Simulation summary

Calculations on the aqueous cleavage of the Si-O bond of SiF2-O in the ring SiF2O(SiH2O) (a cluster model of strained SiO2) by F⁻ (3 further explicit waters, etchant at 1 mol/L, associative path) with PBE0-D3(BJ)/SMD//B3LYP-D4 (remark: this method missed its lab check) yield a Gibbs energy of the reactant complex relative to the separated reactants (25 °C) of 39.9 kJ/mol, a Gibbs energy of the intermediate relative to the separated reactants (adduct, 25 °C) of -68.0 kJ/mol, a Gibbs energy of the second transition state relative to the separated reactants (Si-O breaks, 25 °C) of -51.1 kJ/mol and a Gibbs energy of the product complex relative to the separated reactants (25 °C) of -130.5 kJ/mol.